Simulation summary

According to RPBE//rev-vdW-DF2, the reaction 2 [Al(N(CH3)2)3]2(g) + TiI4(g) → TiAl2(s) + 2 Al(N(CH3)2)I2(g) + 10 CH3NCH2(g) + 5 H2(g) (remark: this method missed its lab check, putting depositions too far uphill) has a ΔE_elec of reaction of 12.56 eV, a Δ_rG at 200 °C, p_i = 1 bar for every gas of 0.03 eV, a Δ_rG at 300 °C, p_i = 1 bar for every gas of -2.18 eV and a Δ_rG at 400 °C, p_i = 1 bar for every gas of -4.39 eV.
At the transition-state theory on CCSD(T)//PBE0-D3(BJ) with Lindemann falloff level, the gas-phase reaction Rh(EtCp)(cod) → Rh(CH3)(cod) + cyclo[C(CH2)CHCHCHCH] (cod: 1,5-cyclooctadiene) (remark: the same calculation in ωB97M-V missed its lab check on main-group rates; the saddle lies below the separated products; a bond opens before this saddle, over an unknown barrier) shows a log k upper limit (base 10, k in s⁻¹) at 300 °C and 100 Pa N2 of -12.3.
According to HSE06 on r²SCAN geometries, an O atom (bonded to 2 In and 1 Ga at 1.83 to 2.17 Å) in a-In–Ga–Zn–O with cation ratio In:Ga:Zn = 2:2:1 (sample 6, generated by quenching, no defect introduced) (remark: such values missed their lab check; a learned potential made the glass) has a C_Q(¹⁷O) of 5.37 MHz.
According to RPBE at r²SCAN's lattice, Te on Si's site next to interstitial H in diamond cubic Si (Fd-3m) (charge +1, C3v symmetry, local vibrational mode: the 2nd highest of 2, a bend or wag of H across its bond to Si, 2-fold degenerate) has an ω_harm (64-site cell, 1 k-point) of 780 cm-1.